HSE predicts that P on Si's site with added H near the interface of SiO2 on the polar faces of 4H-SiC (3.2 Å into the 4H-SiC from interface 1, the Si face, (0001), of 4H-SiC against SiO2) (remark: one site in one model; not checked against measurements) has a passivation reaction energy (negative if exothermic) exchanging atoms with H2 molecules (Fermi level at mid-gap of 4H-SiC) of 2.00 eV.

r²SCAN gives a Ga vacancy with added 3 H near the interface of Al2O3 on As-terminated In0.5Ga0.5As(001) (distance from interface 1 5.4 Å, within In0.5Ga0.5As, upper (001) face ending in As and adjoining Al2O3) (remark: one site in one model; the defect moves or rebonds away from this site; not checked against measurements) a passivation reaction energy (negative if exothermic) exchanging atoms with H2 molecules (Fermi level at mid-gap of In0.5Ga0.5As) of -0.99 eV.

r²SCAN gives a Si vacancy with added 4 H near the interface of pseudomorphic Si0.5Ge0.5 on Si(001) (depth in Si = 3.4 Å, relative to interface 1) (remark: one site in one model; not checked against measurements) a passivation reaction energy (negative if exothermic) exchanging atoms with H2 molecules (Fermi level at mid-gap of Si0.5Ge0.5) of -2.61 eV.

HSE06+D3(BJ) predicts that a V_S–2H complex near the a-HfO2/monolayer MoS2 interface (1.5 Å from interface 1, on the MoS2 monolayer side) (remark: one site in one model; the passivant doesn't stay bonded at the defect; its depth differs with its charge; not checked against measurements) has a passivation reaction energy (negative if exothermic) exchanging atoms with H2 molecules (Fermi level at mid-gap of monolayer MoS2) of -2.78 eV.

HISS predicts that boron substituting for silicon with added hydrogen close to the interface between HfO2 and Si(001) (8.6 Å below the upper HfO2/Si(001) interface (interface 1), in the Si) (remark: one site in one model; not checked against measurements) has a passivation reaction energy (negative if exothermic) exchanging atoms with H2 molecules (Fermi level at mid-gap of Si) of 0.31 eV.